Simulation summary

At the HISS level, an O vacancy with 2 N in place of 2 O beside it near the interface of amorphous SiO2 on amorphous InGaZnO4 (6.4 Å into the amorphous InGaZnO4 from interface 1) (remark: one site in one model; a metastable level in HSE06; a nearby site is lower; a lower state of another sort isn't counted; includes a wider rearrangement of the stack; the same calculation in HSE06 missed its lab check) shows a (+3/+2) charge transition level above the VBM of amorphous InGaZnO4 of 2.23 eV.
At the LAK on r2SCAN geometries level, an In atom (bonded to 6 O at 2.03 to 2.55 Å) in amorphous In-Zn oxide (In:Zn = 5:1) (defect-free, quenched sample 3) (remark: such values missed their lab check, which had only other elements; a learned potential made the glass) shows a ¹¹⁵In C_Q of -238 MHz.
According to HSE06-D3(BJ)//r2SCAN+rVV10 with a ωB97M-V cluster correction, the etch step (*O)SiCl3 + HF(g) → *OH + SiCl3F(g) (HF breaking the last Si-O back bond; once the site has reacted with 2 HCl) on OH-terminated SiO2(101) (α-cristobalite, single silanols, 4.9 OH nm⁻²) (supercell cross-section 1.63 nm²) (remark: not checked against measurements) has an adsorption energy of the pre-reaction complex (negative if exothermic) of -0.61 eV, a ΔE (separated reactants → separated products) of 0.08 eV, an energy of reaction from infinitely separated reactants to surface-bound products prior to desorption of -0.25 eV and a desorption energy of the gas-phase product of 0.33 eV.
According to HSE06 on r2SCAN geometries, a Zn atom (with a share of the trapped electrons; neighbours O at 1.90, 1.94 and 2.19 Å; nearest metal In at 2.72 Å; 1.76 Å from the defect) at an O vacancy with one H 3.8 Å away (charge -1; as H on metal; the missing O was bonded to 3 In and 1 Zn; the metals nearest to the vacant site are Zn at 1.8 Å, In at 1.8 Å, In at 2.2 Å, Zn at 2.9 Å and In at 3.2 Å) in a-InZnO (In:Zn = 2:1) (remark: such values missed their lab check; a learned potential made the glass; it may ionize in a larger cell; metals trap two of the electrons, and in HSE06 such forms are almost never as stable as charge +1) has a C_Q(⁶⁷Zn) of 27.2 MHz and an EFG asymmetry parameter η of 0.61.
According to DD-PBE0 on r2SCAN geometries, an extra W atom in amorphous SiOₓ with x = 1.5 (total cell charge 0, mean over cells of the lowest-energy site) (remark: not checked against measurements; the glass is a bond-switching model) has a solution energy referenced to the isolated W atom of -2.80 eV.
According to r2SCAN molecular dynamics, the recoil ejection of AlF from the surface of fluorinated α-Al2O3(0001), with 15.3 bridging F per nm², then modified (O replaced by 2 F: 2.2 per nm²) (T = 0 K, supercell area 1.37 nm², outward normal recoil of the whole AlF species, with its Al atom 1.34 Å deeper than the topmost atom and 4 Al–F bonds to the surface) (remark: not checked against measurements; the threshold for a recoil of one of its atoms alone could be quite different) has a minimum recoil energy for the Al to leave as AlF2 of 13.0 eV.
At the PBEsol on r2SCAN geometries level, vacancy-assisted Au migration in RhSi [Pnma] (Si sublattice, paired with V_Si, lattice parameters b < a < c) (remark: the same calculation in r2SCAN missed its lab check) shows an Ea for diffusion at constant cv of 0.33 eV.
At the HSE06 + one-dimensional multiphonon theory level, a defect pair of Ca substituting for Al and an Al monovacancy (Ca_Al–V_Al) in w-AlN (M_tot = 2 μ_B at q = -2, M_tot = 1 μ_B at q = -3, metastable state at q = -2) (remark: the pair isn't bound at some charges; the carrier changes its orbital on the way; from an extrapolated curve; other routes probably dominate; such values missed their lab check badly, and real capture can be far faster) shows a direct multiphonon hole capture cross-section at room temperature, charge state -3 of 6e-22 cm², a direct multiphonon hole capture cross-section at 150 K, charge state -3 of 4.5e-22 cm², a direct multiphonon hole capture cross-section at 450 K, charge state -3 of 1.9e-21 cm², a direct multiphonon rate coefficient for hole capture at room temperature into the defect with initial charge q = -3 of 5.6e-15 cm³/s and an activation energy of the hole capture cross section near 300 K for charge state -3 of 0.05 eV.
According to HSE06 on r2SCAN geometries, an O atom (bonded to 2 In and 2 Zn; 3.70 Å from the defect) at an O vacancy (charge +2; the missing O was bonded to 1 In and 2 Zn; nearest metals Zn at 2.0 Å, In at 2.2 Å, Zn at 2.4 Å, Ga at 2.7 Å and Ga at 2.7 Å) in a-InGaZnO4 (remark: such values missed their lab check; a learned potential made the glass) has a ¹⁷O C_Q of 4.17 MHz.
According to optB88-vdW//rev-vdW-DF2, the reaction Cu(Me-amd)* → Cu(CH3NC(CH3)NCH2)* + H* on Al-terminated θ-CuAl2(001) precovered with 16.4 H per nm² (1.46 nm² cell, Me-amd: N,N'-dimethylacetamidinate) (remark: the same calculation in rev-vdW-DF2 missed its lab check on clean surfaces' barriers; the barrier may be too high, as the path starts above the reactants' lowest state; the surface itself rearranges; the layer rearranges into a higher form than its reference, and a lower one may exist; the search may have missed a lower arrangement of the layer; may include a further rebuilding of the surface) has a transition-state energy relative to the gas-phase reactant of -3.16 eV and a coverage-induced shift of the transition-state energy from its clean-surface value, both relative to the gas phase of 0.69 eV.
At the r2SCAN+rVV10 level, a bilayer of GaSe-type GaInS2 (S-In-Ga-S from the bottom) on SnS2 in AbC CaaC stacking (site letters run upward, cations lowercase and anions uppercase, layers constrained to equal in-plane lattice constants) (remark: not checked against measurements) shows an energy relative to AbC AbbA stacking of 68.15 meV per unit cell, a vdW gap d_vdW (atomic plane to atomic plane) of 3.748 Å and a ΔV (top vacuum − bottom vacuum) of 412.5 mV.
At the r2SCAN+rVV10 level, the reaction ZnEt2 → ZnEt* + Et* (dissociative adsorption) on clean (-111) face of m-HfO2 (slab area 1.31 nm² per cell) (remark: so low a frequency is only rough) shows a TS imaginary frequency (lower bound) of 93 cm⁻¹.
At the HSE06 level, Be on Ga's site next to Sn on Ga's site in β-Ga2O3 [C2/m] (charge +1, spin 1/2, on the Ga site with 4 O at a mean 1.84 Å and the Ga site with 6 O at a mean 2.00 Å, about Cs symmetry, nucleus: Be with 3 O at 1.59 to 1.67 Å, part of the defect, 1.95 Å from the atom with the most spin) shows a ⁹Be hyperfine tensor principal value of least absolute size of 0.19 MHz, a ⁹Be hyperfine tensor principal value intermediate in absolute size of 3.39 MHz and a largest-magnitude principal ⁹Be hyperfine value of 3.41 MHz.
According to PBE0-D3(BJ) on a saddle from the learned potential OrbMol-v2, Ru(C6H6) + GeH4 → RuH(C6H6)(GeH3) (gas phase, oxidative addition) (remark: not checked against measurements; DFT didn't confirm this saddle) has an electronic energy of the singlet transition state relative to the separated reactants of 29.8 kJ/mol.
At the RPBE on rescaled r2SCAN geometries level, a free-standing 3.03 nm thick (0001) film of TaN [P-6m2] (21 atomic layers, Ta-terminated on both sides, T = 300 K, transport along [11-20]) (remark: not checked against measurements; functionals differ widely on its moments) shows a Sharvin conductance per unit width with EF shifted by -0.2 eV of 12.6 G₀/nm, a Sharvin conductance per unit width with EF shifted by -0.1 eV of 11.4 G₀/nm, a Sharvin conductance per unit width with EF shifted by +0.1 eV of 7.89 G₀/nm and a Sharvin conductance per unit width with EF shifted by +0.2 eV of 6.69 G₀/nm.
According to rev-vdW-DF2, the reaction AlH2(N(CH3)3)* → AlH2* + N(CH3)3* on Pt(111) (remark: this method missed its lab check; a pose with a barely broken bond is lower; the path may rise further; only an estimate, as no saddle converged; further bonds break past the saddle) has a barrier height from the adsorbed reactant to the transition state of 0.28 eV.